First-principles data

PET-OMAD-S (machine-learned potential) predicts that trigonal PbZnSeTe (P3m1) has a formation energy of -0.31 eV per atom.

MS-B86bl predicts that orthorhombic TaCoNi2 (Amm2) (remark: doubtful: it includes the strain energy of another functional's geometry) has a formation energy of -0.32 eV per atom.

MACE-MPA-0 (machine-learned potential) predicts that Sn2TiGe3Se12 (P1) has a formation energy of -0.35 eV per atom.

HSE06 predicts that Ta4Mo2C3 (P3m1) has a formation energy of -0.57 eV per atom.

MACE-MPA-0 (machine-learned potential) predicts that monoclinic Ca3La6BC2Ga3 (C2/m) has a formation energy of -0.18 eV per atom.

rVV10 gives CO2 (P42/mnm) a formation energy of -1.44 eV per atom.

SevenNet-l3i5 (machine-learned potential) predicts that rhombohedral LiLaTi2O6 (R3) has a formation energy of -3.04 eV per atom.

SCAN predicts that tetragonal VCr2Mn3 (P4/mmm) (remark: doubtful: it includes the strain energy of another functional's geometry) has a formation energy of 0.07 eV per atom.

MACE-MPA-0 (machine-learned potential) predicts that rhombohedral BaMgSn2O6 (R3) has a formation energy of -2.20 eV per atom.

r²SCAN+rVV10 predicts that trigonal Ti2S3Se (P3m1) (remark: doubtful: it includes the strain energy of another functional's geometry) has a formation energy of -1.35 eV per atom.

r2SCAN gives HfAgF6 (Fm-3m) a formation energy of -2.99 eV per atom.

PET-MAD-S 1.6 (machine-learned potential) gives SrPb5Te6 (C2/m) a formation energy of -0.78 eV per atom.

PBEsol gives wolframite-type magnesium tungsten oxide (P2/c) a formation energy of -2.52 eV per atom. In the lab, it shows a formation enthalpy of -345.2 kcal/mol (298 K).

LDA predicts that CsTiI3 (P63/mmc) (remark: doubtful: it includes the strain energy of another functional's geometry) has a formation energy of -1.54 eV per atom.

PBEsol predicts that trigonal NbWMoSe6 (P3m1) (remark: doubtful: it includes the strain energy of another functional's geometry) has a formation energy of -0.69 eV per atom.

rVV10 predicts that triclinic C4N5S3 (P-1) has a formation energy of 0.27 eV per atom.

PET-OMat-S (machine-learned potential) predicts that tetragonal Ta2Fe3Al (P4/mmm) has a formation energy of -0.29 eV per atom.

vdW-DF-cx predicts that KCd2Hg2As3 (R-3m) has a formation energy of -0.21 eV per atom.

PBEsol predicts that TiPt2Al (Fm-3m) has a formation energy of -0.93 eV per atom.

PBEsol gives As2Sb2Se3Te3 (Imm2) a formation energy of 0.02 eV per atom.

TM predicts that orthorhombic Ni3Cu3Sn2 (Pmmm) (remark: doubtful: it includes the strain energy of another functional's geometry) has a formation energy of -0.16 eV per atom.

r2SCAN gives triclinic C10H10AuN2Se8 (P-1) (remark: doubtful: it includes the strain energy of another functional's geometry) a formation energy of 0.09 eV per atom.

SCAN gives CuBSi4N4 (P-43m) (remark: doubtful: it includes the strain energy of another functional's geometry) a formation energy of 1.22 eV per atom.

LDA gives orthorhombic PbLi4P2 (Cmmm) (remark: doubtful: it includes the strain energy of another functional's geometry) a formation energy of -0.29 eV per atom.

PBEsol gives monoclinic BaTi2AlO6 (Cm) a formation energy of -2.95 eV per atom.

HSE06 gives CuGePS (R3m) a formation energy of -0.30 eV per atom.

PBEsol predicts that hexagonal NbSiC2 (P63mc) has a formation energy of 0.13 eV per atom.

MACE-MPA-0 (machine-learned potential) gives Ir7Ag (Fm-3m) a formation energy of 0.22 eV per atom.

SevenNet-0 (machine-learned potential) predicts that monoclinic PtTaBr6 (C2/m) (remark: doubtful: it includes the strain energy of another functional's geometry) has a formation energy of -0.66 eV per atom.

PBEsol predicts that orthorhombic Co2PtCu4 (Imm2) has a formation energy of 0.08 eV per atom.

r2SCAN predicts that tetragonal HgCu2SbS4 (I-42m) has a formation energy of -0.22 eV per atom.

MACE-MPA-0 (machine-learned potential) predicts that hexagonal Cu10AlIn (P-62m) has a formation energy of -0.05 eV per atom.